Computed values

crystal & space group & system & measured & method & result \\
\hline
GeSi3 & P-4m2 & - & - & DFT-PBE & lattice parameter a 3.913 Å; lattice parameter c 5.532 Å; density 3.076 g/cm3; ⟨d$_{NN}$⟩ 2.386 Å \\
CaZnNI & R3m & - & - & DFT-PBE & formation energy per atom -0.57 eV per atom \\
Sr$_{2}$MgIrO$_{6}$ & Fm$\bar{3}$m, No. 225 & - & - & DFT-PBE & density of states N(E) averaged over approximately E$_{F}$ ± 0.2 eV 0.685 states/eV per atom \\
AsI$_{3}$ & R$\bar{3}$, No. 148 & - & formation enthalpy = -58.2 kJ/mol (D0_5, trigonal, 298 K) & PET-OMat-S+D3(BJ) (machine-learned potential) & formation energy per atom -0.53 eV per atom \\
SnSiC$_{2}$ & P6$_{3}$mc, No. 186 & (0001) in-plane biaxial strain of -0.8% & - & DFT-PBE & lattice parameter a 3.315 Å; lattice parameter c 11.07 Å; density 5.385 g/cm3; ⟨d$_{NN}$⟩ 1.959 Å; minimum first-shell distance around Si 1.865 Å; largest Si–ligand distance in the first coordination shell 2.000 Å \\
theta-TaN & - & - & - & DFT-PBE & lowest ω$_{opt}$(Γ) (< 0 if imaginary) 511.6 cm⁻¹ \\
Ti2Se3S & - & sheet, +1.5% biaxial strain in its plane & - & PBE+rVV10L & calculated electronic band gap 0.55 eV \\
InAgSi2O6 & I-42m & - & - & WC & calculated electronic band gap 0.18 eV \\
VCrCl$_{6}$ & - & ultrathin sheet, +1% in-plane uniaxial strain perpendicular to the shortest lattice vector & - & DFT-PBEsol & magnetic moment 0.62 μB/atom \\
MoVTe4 & P-6m2 & - & - & rev-vdW-DF2 & density 7.223 g/cm3; ⟨d$_{NN}$⟩ 2.716 Å; lattice parameter a 3.559 Å; lattice parameter c 13.78 Å; mean distance d$_{avg}$ of the 3 nearest atoms from the Te site 2.716 Å \\
Ti$_{2}$CrPt & Fm$\bar{3}$m, No. 225 & in the unit cell of Ti$_{2}$MoPt & - & LDA (VWN) & average v$_{F}$ 2.693 10⁵ m/s; largest on-site spin moment 0.000 μ_B \\
Tl$_{2}$CrMnCl$_{6}$ & P4/mmm, No. 123 & uniaxial strain ∥ [100]: -3% & - & SCAN & magnetic moment 0.90 μB/atom \\